Calculated properties

When TbInSiO5 [P212121] is calculated with r²SCAN (remark: 4f levels left out), the calculated minimum direct energy gap is 4.12 eV.
When Hg2TeI2 [I-42d] is calculated with HSE06, the calculated minimum direct energy gap is 0.90 eV and the calculated fundamental gap including spin–orbit effects is 0.67 eV.
When TaAg2SbO6 [C2/m] is calculated with HSE06, the calculated minimum direct energy gap is 3.09 eV.
When Fe3Sr2O6Se [I-42m] is calculated with HSE06, the calculated minimum direct energy gap is 2.93 eV, the calculated fundamental gap including spin–orbit effects is 2.83 eV and the ρ is 3.63 g/cm3.
We ran HSE06 on Li6SbOF [F-43m] and found that its calculated minimum direct energy gap is 1.54 eV and its calculated fundamental gap including spin–orbit effects is 1.40 eV.
When AcAgS2 (actinium silver sulfide) [R-3m] is calculated with HSE06, the calculated minimum direct energy gap is 4.09 eV.
When LiFeSe2 (lithium iron selenide) [Cm] is calculated with HSE06, the calculated minimum direct energy gap is 1.79 eV, the ρ is 3.91 g/cm3 and the energy relative to competing phases is 37 meV/atom.
When Ba3YInSb4 (barium yttrium indium antimonide) [Pnnm] is calculated with r²SCAN, the calculated minimum direct energy gap is 0.62 eV.
We ran r²SCAN on LuB3H12 [Fm-3c] and found that its calculated minimum direct energy gap is 5.14 eV.
We ran HSE06 on Cd4Fe6Te13 (cadmium iron telluride) [I-43m] and found that its calculated minimum direct energy gap is 1.18 eV and its calculated fundamental gap including spin–orbit effects is 1.11 eV.
We ran r2SCAN+rVV10 on ZrInSbO6 [P21] and found that its calculated minimum direct energy gap is 2.36 eV.
We ran r2SCAN+rVV10 on AlO4N [P-1] and found that its calculated minimum direct energy gap is 3.69 eV.
We ran r2SCAN+rVV10 on CuGa2RhS5 [Cm] and found that its calculated minimum direct energy gap is 1.01 eV.
In experiments on La2Ti2O7 (P21), the optical gap is 4.0 eV. In experiments on La2Ti2O7 (monoclinic perovskite, P21), the band gap is 3.8 eV. When La2Ti2O7 (lanthanum titanium oxide) [Cmc21] is calculated with HSE06, the calculated minimum direct energy gap is 4.61 eV and the calculated fundamental gap including spin–orbit effects is 4.44 eV.
We ran r²SCAN on NiAl2ZrN4 (nickel aluminum zirconium nitride) [Pmn21] and found that its calculated minimum direct energy gap is 1.36 eV.
We ran HSE06 on WSc2MgO4N2 [P1] and found that its calculated minimum direct energy gap is 4.20 eV and its calculated fundamental gap including spin–orbit effects is 3.99 eV.